Calculated properties

α-cristobalite SiO2(101) surface with a single-silanol density of 4.9 nm⁻², reaction Mo(CO)6 → Mo(CO)5* + CO (neutral ligand's displacement), 1.63 nm² slab cell by r2SCAN+rVV10 (remark: not checked against measurements) → activation barrier (from the adsorbed state) 1.32 eV, transition-state energy (relative to the separated reactants) 0.76 eV, reverse barrier (from the adsorbed products) 0.51 eV, overall barrier (largest rise from any state to a later one, desorption included) 1.32 eV
amorphous InGaZnO4 quenched at 3 K/ps, O atom (bonded to 1 In, 2 Ga and 1 Zn at 1.86 to 2.35 Å), defect-free, melt-quenched sample 7 by DFT-r2SCAN (remark: such values missed their lab check; a learned potential made the glass) → quadrupole coupling C_Q of ¹⁷O 2.91 MHz, field-gradient asymmetry η 0.64
a-HfO2, one N2 molecule by PBE0-D3(BJ) on r2SCAN+rVV10 geometries (remark: not checked against measurements; a learned potential made the glass; for the intact gas, which may also react with the glass; in some cells the gas reacts beyond the saddle, or a lower path may be missing, or the gas is partly an ion, which semilocal DFT favours, or the gas only turns or shifts at the saddle) → barrier to permeation (highest point of the easiest path through the glass, relative to the free gas, median over 5 cells) 5.03 eV, barrier to diffusion (highest point of the easiest path through the glass, relative to the lowest site, median over 5 cells) 3.33 eV
gas-phase reaction AlHI2 → AlHI + I by a collision-limit estimate on r2SCAN-D4//PBE0-D3(BJ) with Lindemann falloff (remark: not checked against measurements) → log10 of an upper bound on the rate constant in s⁻¹ (300 °C, in 100 Pa of N2) -17.0